Simulation summary

NiAgF4 in Cmmm
functional: HSE06
magnetization M: 0.17 Bohr magnetons per atom

D03 Fe₃Al
functional: r²SCAN
magnetization M: 1.87 Bohr magnetons per atom
measured: saturation moment per atom = 1.3 μB

hexagonal Ni₆CuGe in P-6m2, No. 187, +2% uniaxial strain along [1-100]
functional: N12
magnetization M: 0.14 Bohr magnetons per atom

PuSe2 in P4/nmm, +1.5% biaxial strain in the (001) plane, other dimensions held
functional: PBEsol+SOC
magnetization M: 1.53 Bohr magnetons per atom

MnTe2 in C2/m
functional: BEEF-vdW
magnetization M: 1.01 Bohr magnetons per atom

tetragonal Ti₄CrN₄ in I4/m, No. 87, +3.6% biaxial strain in the (001) plane, other dimensions held
functional: HSE06
magnetization M: 0.30 Bohr magnetons per atom

tetragonal Mn₂PtPdNi₂ in P4/mmm, No. 123, at 6 GPa
functional: HSE06
magnetization M: 1.75 Bohr magnetons per atom

Y2Mn2CSi2 in C2/m, spins ferromagnetic
functional: r²SCAN
magnetization M: 0.40 Bohr magnetons per atom

tetragonal FeAgO₄ in I-4, No. 82, -0.8% biaxial strain in the (100) plane
functional: r²SCAN
magnetization M: 0.18 Bohr magnetons per atom

rhombohedral InGaCuO₄ in R3m, No. 160
functional: HSE06
magnetization M: 0.14 Bohr magnetons per atom

La2Ni3MnSi4 in P-4m2
functional: r²SCAN
magnetization M: 0.32 Bohr magnetons per atom

Rb4NiCo2O6 in P-1
functional: PBE+U
magnetization M: 0.00 Bohr magnetons per atom

tetragonal Ba₃Mn₂S₆ in I4/mmm, No. 139, spins alternating (100) planes
functional: HSE06
magnetization M: 0.00 Bohr magnetons per atom

Mg2CrAsO6 in Cmcm
functional: PBE+U
magnetization M: 0.00 Bohr magnetons per atom

orthorhombic MnFeCo₃Ni₃ in Cmmm, No. 65
functional: HSE06
magnetization M: 1.86 Bohr magnetons per atom

orthorhombic Ir₃Co in Imm2, No. 44, spins 120° spiral
functional: HSE06
magnetization M: 0.00 Bohr magnetons per atom